Calculated properties

1. surface-bound Al(CH₃CH(CH₂)CH₃)2I on Al₃Ti(110) with aluminum termination: detailed balance with unit sticking on r2SCAN+rVV10//rev-vdW-DF2 (remark: the same calculation in rev-vdW-DF2 missed its lab check on binding energies; some starts fell apart, so it may be short-lived) log10(kd/s⁻¹) for desorption at 200 °C 2.6, log10(kd/s⁻¹) for desorption at 300 °C 5.4, log10(kd/s⁻¹) for desorption at 400 °C 7.4
2. germanium-doped Hf₀.₂₅Zr₀.₇₅O₂ in the polar Pca2_1 phase, Ge on 3.12% of cation sites, σ = 0, Zr₂₄Hf₇GeO₆₄ SQS (one configuration), monodomain, direction 1 = longest axis, direction 3 = +P defined from the fluorite structure: LDA (remark: not checked against measurements) d33 piezoelectric coefficient -3.1 pm/V, d31 piezoelectric coefficient -1.7 pm/V, d32 piezoelectric coefficient -2.6 pm/V, d15 piezoelectric coefficient -2.5 pm/V, d24 piezoelectric coefficient 9.7 pm/V, effective piezoelectric coefficient d33,f of a clamped film along c -4.60 pm/V
3. isolated neutral K–Hg atom pair, state: lowest found, energy reference: free atoms: scalar-relativistic LDA (remark: not checked against measurements) interatomic potential energy U(r) at r = 1.3 Å 49.82 eV, interatomic potential energy U(r) at r = 1.4 Å 34.20 eV, interatomic potential energy U(r) at r = 1.5 Å 23.76 eV, interatomic potential energy U(r) at r = 1.6 Å 16.72 eV, interatomic potential energy U(r) at r = 1.8 Å 8.578 eV, interatomic potential energy U(r) at r = 2 Å 4.572 eV
4. ordered Hf₀.₅Zr₀.₅O₂ (Pc), fluorine substituting for oxygen, polar orthorhombic phase, Hf and Zr in alternate (001) planes, charge 0, spin 1/2, on the O site with 1 Hf and 2 Zr at a mean 2.11 Å, about C1 symmetry, nucleus: Hf with 7 O at 2.06 to 2.23 Å, 3.38 Å from the atom with the most spin: HSE06 site spin magnetisation (Voronoi-cell integration) 0.018 electrons, Ns↑ − Ns↓ in the atom's PAW sphere 0.001 electrons, atomic d spin population ρd (PAW sphere) 0.017 electrons
5. hydroxylated monoclinic HfO₂ (1̄11) facet with 2.3 terminal OH and 2.3 μ-OH groups per nm², surface O atom (bonded to H and Hf, and to Ru of the adsorbate; 0.1 Å above the adsorbate-free surface's top heavy atom) beside the adsorbed product of the step O-H* + Ru(EtCp)(dmpd) → O-Ru(EtCp)* + Hdmpd (dmpd = 2,4-dimethylpentadienyl), 0.76 nm⁻² coverage: PBEsol ΔSCF on r2SCAN+rVV10 geometries (remark: its lab check passed, but had no case like this; the product may have lower forms) O 1s core-electron binding energy (CEBE) from the adsorbate-free substrate's vacuum level on a scale anchored to one measured line 536.61 eV, XPS chemical shift of O 1s from the substrate component 1.26 eV
6. β-ZrF₄ (100) surface, ligand transfer F* + GeCl4 → Cl* + GeFCl3, which hands Cl to a top Zr atom (originally bonded to 6 F), lateral cell area of 1.54 nm²: transition-state theory on RPBE//r2SCAN+rVV10 (remark: r2SCAN+rVV10 missed its lab check on barriers; the products lie above the transition state) log10 of the rate per empty site in s⁻¹ for gas-phase reactant at 1 Torr crossing the barrier at 150 °C -17.7, log10 of the rate per empty site in s⁻¹ for gas-phase reactant at 1 Torr crossing the barrier at 250 °C -14.3, log10 of the rate per empty site in s⁻¹ for gas-phase reactant at 1 Torr crossing the barrier at 350 °C -12.0
7. amorphous In-Ga-Zn oxide (In:Ga:Zn = 1:2:1), Ga atom (bonded to 5 O; 3.87 Å from the defect) at interstitial H (charge -1; as H on metal; nearest metals Zn at 1.5 Å, Ga at 2.1 Å, In at 3.3 Å, Zn at 3.4 Å and Ga at 3.5 Å): LAK on r2SCAN geometries (remark: such values missed their lab check; a learned potential made the glass; usually not the lowest form at this charge; includes a lasting rearrangement of the glass; the sign means little, as η is near 1) ⁷¹Ga quadrupolar coupling constant C_Q 10.7 MHz
8. clean silicon (001) surface with a 2×1 reconstruction, reaction Si3H8(g) → SiH(SiH3)2* + H* (dissociative adsorption; SiH(SiH3)2 goes to the Ge atom and H to the Si atom) at the two atoms of one dimer (bare Si and bare Ge), 2.36 nm² slab cell: transition-state theory on HSE06-D3(BJ)//r2SCAN+rVV10 (remark: r2SCAN+rVV10 missed its lab check on barriers) base-10 logarithm of the per-site rate (s⁻¹, per free site) of barrier crossing from the gas at 1 Torr and 600 °C 3.8, base-10 logarithm of the per-site rate (s⁻¹, per free site) of barrier crossing from the gas at 1 Torr and 800 °C 3.1, base-10 logarithm of the per-site rate (s⁻¹, per free site) of barrier crossing from the gas at 1 Torr and 1000 °C 2.7, log10(k/s⁻¹) from the adsorbed state at 400 °C 9.1, log10(k/s⁻¹) from the adsorbed state at 600 °C 9.7, log10(k/s⁻¹) from the adsorbed state at 800 °C 10.0
9. gaseous Ru(allyl)2(cod), name: bis(allyl)(1,5-cyclooctadiene)ruthenium: binary-encounter-Bethe (BEB) theory on Hartree-Fock orbitals with an ωB97M-V threshold (remark: not checked against measurements; Hartree-Fock's electronic state may differ from DFT's) total cross section for ionization by electron impact at 50 eV 37.6 Å², total cross section for ionization by electron impact at 70 eV 39.8 Å², total cross section for ionization by electron impact at 100 eV 38.7 Å², total cross section for ionization by electron impact at 200 eV 30.7 Å², total cross section for ionization by electron impact at 500 eV 18.0 Å², total cross section for ionization by electron impact at 1000 eV 10.9 Å²
10. Ca-doped m-HfO₂ (P21/c), 3.12 cat% Ca, with 1.56% compensating O vacancies, film constrained in plane to the (111) net of the polar phase, biaxially strained by -1%, own lowest-energy orientation, alloy modeled by one Hf₃₁CaO₆₃ SQS: r2SCAN (remark: not checked against measurements; the monoclinic phase is strongly distorted) εr^S (static, mean) 22.2, out-of-plane static dielectric constant at constant strain, long axis about 55° and twofold axis about 55° off the film normal, the normal lying in its acute angle 19.9, mean high-frequency relative permittivity 4.48, minimum principal static dielectric constant (clamped, constant strain) 15.0, intermediate principal static κ at fixed strain 21.3, maximum principal value of the clamped static dielectric tensor (constant strain) 30.3
11. bare Au(111), ordered monolayer of the thiol C6HF5S (R-SH → RS* + ½ H2, R = pentafluorophenyl): optB88-vdW on rev-vdW-DF2 geometries (remark: not checked against measurements; without the metal adatoms that real thiolates bind; without the herringbone reconstruction; a small difference, which magnifies errors) ΔE_rxn per additional molecule for a coverage change from 2.75 to 3.43 nm⁻² (exothermic if negative) -1.3 eV, ΔE_rxn per additional molecule for a coverage change from 3.43 to 3.92 nm⁻² (exothermic if negative) 0.5 eV
12. amorphous Ta2O5 with 4.7 OH per nm², (2,4-dimethylpentadienyl)(ethylcyclopentadienyl)ruthenium adsorbed, 1.27 nm² cell, gas at 10 Pa: transition-state theory on r2SCAN+rVV10 (remark: not checked against measurements; one patch of a glass that a learned potential made; the slab has a lower form) log10 θeq of the intact molecule at 250 °C, neglecting reactions -1.7
13. bare β-Si3N4(0001), reaction SiH3(NiPr2) → SiH3* + NiPr2* (dissociative adsorption), periodic cell with a 1.50 nm² cross section: rev-vdW-DF2//r2SCAN+rVV10 (remark: not checked against measurements) reaction energy (from the separated reactants to the product, at the best site found) -3.31 eV
14. aqueous cleavage of the Si-O bond of Si(OSiH3)2(CH3)-OSiH3 (a cluster model of a low-k organosilicate) by water (helped by H2PO4⁻), plus 3 explicit H2O, etchant conc. 1 M, proceeding associatively: ωB97M-V/SMD//B3LYP-D4 (remark: this method missed its lab check; the change with temperature is unreliable) Gibbs free energy of activation ΔG‡ at 80 °C for the greatest climb from the reactants or any previously reached minimum 96.4 kJ/mol, base-10 logarithm of the per-bond Eyring rate in s⁻¹ at 80 °C and an etchant concentration of 1 mol L⁻¹ -1.4, Gibbs free energy of activation ΔG‡ at 160 °C for the greatest climb from the reactants or any previously reached minimum 113.4 kJ/mol, base-10 logarithm of the per-bond Eyring rate in s⁻¹ at 160 °C and an etchant concentration of 1 mol L⁻¹ -0.7
15. the gas-phase dissociation PtCl → Pt + Cl: PBE0-D3(BJ)//ωB97X-D3(BJ) (remark: not checked against measurements; a ground state's spin is unsure) BDE at 0 K 3.34 eV
16. Cu at the Σ9 (221)[1-10] symmetric tilt grain boundary in fcc Rh, substituting on the most open Rh site, one solute atom per 0.87 nm²: r2SCAN (remark: this method missed its lab check) E_seg relative to a substitutional site in bulk Rh (negative if bound) -0.12 eV